compound & symmetry & system & theory & defect formation enthalpy ΔH$_{f}$ [eV] \\
\hline
ordered Ba$_{0.5}$Sr$_{0.5}$ZnSn & P$\bar{3}$m1, trigonal & neutral Zn-on-Sn antisite (Zn$_{Sn}$), 24-atom cell, from the pure elements & DFT (PBEsol) & 1.34 \\